Simulation summary

Compound  Space group  System  Functional  Remark  Result
FeNbB  Fmmm, #69  -  DFT (PBE)  -  density of states within about 0.4 eV of the Fermi level 0.731 states/eV per atom; largest spin moment on one atom 1.784 μB
AlCuAg$_2$  Cm, #8  Cm order with 100% unlike pairs  TPSS  -  density of states within about 0.4 eV of the Fermi level 0.271 states/eV per atom
IrCo$_3$Si$_8$  C2/m, #12  -  DFT (r2SCAN)  -  density of states within about 0.4 eV of the Fermi level 0.319 states/eV per atom
Mo$_3$Hf$_3$C$_2$N$_4$  P-3m1, #164  at 5 GPa  DFT (r2SCAN)  -  density of states within about 0.4 eV of the Fermi level 0.411 states/eV per atom
Li3RuNi3O8  R-3m  -  r2SCAN+rVV10  -  density of states within about 0.4 eV of the Fermi level 0.456 states/eV per atom; spin polarisation near the Fermi level 24.60 %; largest spin moment on one atom 1.203 μB
CrN  I4/mmm  -  DFT (PBE)  doubtful  density of states within about 0.4 eV of the Fermi level 0.537 states/eV per atom
Mo$_2$TiReTe$_8$  Pmm2, #25  -  optB86b-vdW  -  density of states within about 0.4 eV of the Fermi level 0.609 states/eV per atom; spin polarisation near the Fermi level 1.41 %; largest spin moment on one atom 0.128 μB
Li4NbAg3O8  C2/m  -  DFT (PBEsol)  -  density of states within about 0.4 eV of the Fermi level 0.308 states/eV per atom